Computed values

compound; space group; case; method; resistivity ρ at 300 K [μΩ-cm]
VIrGa; I4mm; -; r2SCAN; 39
InGe2Te3; P-3m1; -; PBEsol; 52
ScTi5; P-62m; -; r2SCAN; 59
MoIr; Amm2; -; PBEsol; 30
TiTaInC; P63mc; on the lattice of TiVInC; r2SCAN; 18
CoAuSn4; P4/mmm; -; PBEsol; 18
HfTiN2; Pmma; at the lattice parameters of HfMoN2; PBEsol; 25
VNb5N6; P-62m; -; r2SCAN; 23